Computed values

DFT-r2SCAN gives the V-Mo-Fe compound V₅MoFe₂ in I4/mmm a formation energy of -0.08 eV per atom.

DFT-r2SCAN predicts that Rb₂ZrF₆ (rubidium hexafluorozirconate) in Cmcm has an electron mass (along c) of 9.2 m_e.

DFT-r2SCAN predicts that Hf2ZrSe in Cmcm has an absorption of a small sphere in water (400 to 700 nm) of 14 μm²/μm³ and an absorption of a small sphere in water (700 to 1350 nm) of 4.3 μm²/μm³.

DFT-r2SCAN predicts that gamma-manganese tetraphosphide has an elastic constant (C11) of 343 GPa, an elastic constant (C12) of 84.3 GPa, an elastic constant (C13) of 39.1 GPa, an elastic constant (C22) of 315 GPa, an elastic constant (C23) of 40.5 GPa and an elastic constant (C33) of 315 GPa.

r2SCAN+rVV10 predicts that thallium lanthanum neptunium selenide (Tl₂LaNpSe₄) in P2/m has an electrons per atom (filled shells, Tl 6s) of 1.9, a band centre from the valence band top (filled shells, Tl 6s) of -5.08 eV, an electrons per atom (filled shells, Tl 6p) of 0.9, an electrons per atom (filled shells, La 5d) of 1.8, an electrons per atom (filled shells, La 4f) of 0.2 and a band centre from the valence band top (filled shells, La 4f) of -2.05 eV.

r2SCAN+rVV10 predicts that C₈H₄O₆U in C2/c has a mean Bader charge (U) of 3.11 e, a mean Bader charge (H) of 0.10 e, a mean Bader charge (C) of 0.41 e and a mean Bader charge (O) of -1.14 e.

r2SCAN+rVV10 gives Cl2 F4 Rb2 Ru1 in C2/m an electrons per atom (filled shells, Rb 4p) of 6.0, a band centre from the valence band top (filled shells, Rb 4p) of -9.66 eV, an electrons per atom (filled shells, Ru 4d) of 5.8, a band centre from the valence band top (filled shells, Ru 4d) of -3.82 eV, an electrons per atom (filled shells, Cl 3p) of 5.5 and a band centre from the valence band top (filled shells, Cl 3p) of -2.74 eV.

DFT-r2SCAN predicts that the Ni-Ir-Pt compound Ni₂IrPt in P4/mmm has an elastic constant (C11) of 429 GPa, an elastic constant (C12) of 162 GPa, an elastic constant (C13) of 200 GPa, an elastic constant (C33) of 323 GPa, an elastic constant (C44) of 151 GPa and an elastic constant (C66) of 92.6 GPa.

DFT-r2SCAN predicts that the Zr-Pt-Ga compound Zr₂PtGa₃ in Fmmm has a site moments (Pt) of 0.04 μB.

DFT-r2SCAN predicts that PdAlIrO6 in P-31c has a plasma frequency of 1.69 eV, a rms Fermi velocity of 1.89 ×10⁵ m/s, a resistivity times mean free path of 38.9 ×10⁻¹⁶ Ω m², a lowest plasma frequency of 1.41 eV, a highest plasma frequency of 2.13 eV and a resistivity times mean free path along best axis of 25.3 ×10⁻¹⁶ Ω m².

r2SCAN shifted to the HSE06 gap predicts that Ag2Cr2SnS6 in C2/m has a theoretical onset above band gap of 0.28 eV, an onset of direct absorption at 10 per μm of 2.90 eV, a direct absorption at 589 nm of 0.00 per μm and an efficiency of an ideal solar cell 0.5 μm thick by direct absorption of 7.6 %.

r2SCAN+rVV10 gives rubidium europium bromide (Rb₂EuBr₅) in Pnma a mean Bader basin volume (Rb) of 27.1 Å³, a mean Bader basin volume (Eu) of 18.5 Å³ and a mean Bader basin volume (Br) of 38.6 Å³.

DFT-r2SCAN predicts that ZrRuC in P-62m has an electrons per atom (filled shells, Zr 4d) of 2.9, a band centre from the Fermi level (filled shells, Zr 4d) of -3.62 eV, an electrons per atom (filled shells, Ru 4d) of 7.1, a band centre from the Fermi level (filled shells, Ru 4d) of -3.38 eV, an electrons per atom (filled shells, C 2p) of 3.3 and a band centre from the Fermi level (filled shells, C 2p) of -4.37 eV.

r2SCAN+rVV10 gives S1 Se2 Si1 Tl2 in C2/m an electron effective mass of 0.62 electron masses.

DFT-r2SCAN predicts that HfAg2Zn9 in R-3m has a colour CIELAB (L*) of 80, a colour CIELAB (a*) of 2, a colour CIELAB (b*) of -1 and a colour CIELAB (C*) of 2.

DFT-r2SCAN gives LaCo2As2 in I4/mmm a field gradient Vzz (La) of -2.29 ×10²¹ V/m², a field gradient's asymmetry (La) of 0.00, a quadrupole coupling size (La) of 11.4 MHz, a highest NQR line (La) of 2.44 MHz, a field gradient Vzz (Co) of -3.14 ×10²¹ V/m² and a field gradient's asymmetry (Co) of 0.00.